Within r²SCAN+rVV10, an unsupported 6-cation-layer (111) slab cleaved from ferroelectric o-Hf$_{0.5}$Zr$_{0.5}$O$_2$ (Pca21) (polar axis c, Hf and Zr in alternate planes, 1×2 cell, with 2 × (OH⁻ added on the positive face and H⁺ added on the negative face) per 91 Å² cell) (remark: not checked against measurements; sensitive to the arrangement of H) is found to have a difference in vacuum energy level, positively poled face minus negatively poled face of 0.64 eV and an IP − IP_bare (each from the bulk valence band edge and averaged over both faces) of -0.60 eV.